ωB97M-V/SMD//B3LYP-D4 with no outer waters gives [Co(C3H3O4)(H2O)5]⁺ in aqueous solution (octahedral, quartet, ligand bound by 1 carboxyl O, protonated at carboxyl O; ligand, in any protonation state: malonate) a Wiberg bond order of the Co–O(carboxyl) bond of 0.18, a minimum cobalt–water Wiberg bond index of 0.15 and a largest Wiberg index between cobalt and any aqua ligand of 0.17.
ωB97M-V/SMD//B3LYP-D4 with no outer waters predicts that [Co(CHO2)(H2O)5]⁺ in aqueous solution (octahedral, quartet, ligand bound by 1 carboxyl O; ligand, in any protonation state: formate) has a Wiberg bond order of the Co–O(carboxyl) bond of 0.20, a minimum cobalt–water Wiberg bond index of 0.15 and a largest Wiberg index between cobalt and any aqua ligand of 0.17.